DFT results

Within PET-OMAD-S (machine-learned potential), InGa4N5 (space group R3m) (+4.5% shear strain between [11-20] and [1-100]) is found to have an E(ε) − E(0) of 7.354 meV per atom and a shear stress τ of 4.283 GPa. SnSi11 (space group P-4m2) (+2% equibiaxial strain in (001)) was studied in PET-OMat-S (machine-learned potential), where its E(ε) − E(0) equals 7.391 meV per atom and its average in-plane normal stress (+ tensile, − compressive) equals 2.668 GPa. Within r2SCAN, ordered Hg0.25Zn0.75Te (space group P3m1) (+3% equibiaxial strain in (11-20)) is found to have an E(ε) − E(0) of 14.21 meV per atom and an average in-plane normal stress (+ tensile, − compressive) of 2.501 GPa. Within PBEsol, GeSiN2O (space group Cm) (+2.4% uniaxial strain along [001], other dimensions held) is found to have an E(ε) − E(0) of 6.067 meV per atom and a stress along the uniaxial loading direction (positive for tension) of 6.574 GPa. Na2TeO3 (space group Pma2) (uniaxial strain ε = -0.75% along [100]) was studied in RPBE (remark: doubtful: it includes the strain energy of another functional's geometry), where its E(ε) − E(0) equals 2.722 meV per atom. wurtzite BN (-3% equibiaxial strain in (0001)) was studied in PBEsol, where its E(ε) − E(0) equals 38.76 meV per atom and its average in-plane normal stress (+ tensile, − compressive) equals -37.32 GPa. wurtzite InAs (space group P63mc) (+1.5% shear strain between [1-100] and [11-20]) was studied in PBEsol, where its E(ε) − E(0) equals 0.642 meV per atom and its shear stress τ equals 0.365 GPa. wurtzite CdSe (uniaxial strain ε = -1% along [0001]) was studied in rev-vdW-DF2, where its E(ε) − E(0) equals 0.501 meV per atom and its stress along the uniaxial loading direction (positive for tension) equals -0.533 GPa.